Within r2SCAN+rVV10, from the optical spectrum, cubic LiNiGa₂ in Fm-3m is found to have a plasma energy of the free electrons of 7.29 eV. KAgAu in Pmma was studied in r2SCAN+rVV10, from the optical spectrum, where its plasma energy of the free electrons equals 6.21 eV. Within r2SCAN, from the optical spectrum, tetragonal Mg₁₇Cd₂₂Sb₅N₆ in P4/mmm (wavelength: 800, thickness: 10) is found to have a plasma energy of the free electrons of 4.52 eV. Within r2SCAN, from the optical spectrum, orthorhombic KBa₃O₂ in Pmmn is found to have a plasma energy of the free electrons of 2.27 eV. Within r2SCAN, from the optical spectrum, triclinic Zr₄Mo in P-1 is found to have a plasma energy of the free electrons of 3.34 eV. Within r2SCAN, from the optical spectrum, trigonal Cs₂Au₆Br in P-3 (wavelength: 633, thickness: 10) is found to have a plasma energy of the free electrons of 5.37 eV. cubic ordered Mg₀.₂₅Cd₀.₇₅ in Pm-3m was studied in r2SCAN, from the optical spectrum, where its plasma energy of the free electrons equals 9.26 eV. Within r2SCAN, from the optical spectrum, MgHf2N3 in Immm is found to have a plasma energy of the free electrons of 5.41 eV. Within PBEsol, from the optical spectrum, rhombohedral LiNi₂Al₄ in R-3m (wavelength: 800, thickness: 10) is found to have a plasma energy of the free electrons of 7.25 eV. Within r2SCAN, from the optical spectrum, hexagonal ordered Rb₀.₂₅K₀.₇₅Si₂ in P6/mmm is found to have a plasma energy of the free electrons of 4.37 eV. trigonal Ca₉Pd in P-31m was studied in r2SCAN, from the optical spectrum, where its plasma energy of the free electrons equals 3.36 eV. monoclinic In₈Sn₂O₁₅ in C2/c (wavelength: 633, thickness: 10) was studied in r2SCAN, from the optical spectrum, where its plasma energy of the free electrons equals 3.20 eV.